Calculated properties

Calculations on AgBGeO4 (I-4, tetragonal) with DFT-r2SCAN yield a formation enthalpy of -1.72 eV atom⁻¹.
With DFT-PBEsol, we obtain for Bi3SbSe6 (P2_1/m, monoclinic) a computed smallest valence-to-conduction band gap at the same k-point of 0.688 eV.
Calculations on Pb incorporated on the Na sublattice in NaBaAgSnSe4 (I-4, tetragonal) (1 in 4) with DFT-PBEsol yield a computed width of the largest electronic gap close to EF of 0.745 eV and a computed energy separation between the highest filled and lowest empty states of 0.000 eV.
Calculations on the (010) surface plane of Rb4Hg2O (rubidium mercury oxide) (C2/m, monoclinic) (10.6 Å film) with MACE-MPA-0 (machine-learned potential) yield a specific surface energy of 0.10 J m-2.
Calculations on ordered Hf0.5Ti0.5SiO4 (001) (Immm, orthorhombic) (9.6 Å film) with HISS yield an EA of 5.44 eV.
Calculations on the V-Mo-Mn-Co compound VMoMn2Co12 (Imm2, orthorhombic) with MACE-MPA-0 (machine-learned potential) yield a G_VRH of 93.72 GPa, a VRH Young's modulus of 238.2 GPa, a maximum phonon frequency at Γ (simulation cell) of 253.2 cm^-1, a ΔE_mix vs. P-6m2 VMnCo6 and P-6m2 MoMnCo6 of 4.128 meV/atom, a Poisson's ratio (Voigt–Reuss–Hill average) of 0.271 and a polycrystalline longitudinal sound velocity of 5.798 km/s.
Calculations on a neutral Nb vacancy (site 1 of 2) in Ti2TaNbC2 (P3m1) (48-atom cell) with DFT-PBEsol yield a density of electronic states g(E) within roughly 0.4 eV on either side of the Fermi level of 0.738 states/eV per atom.
Calculations on the (110) surface of chalcopyrite CuGaSe2 (I-42d) (4.0 Å film) with DFT-PBEsol yield an IP of 5.61 eV.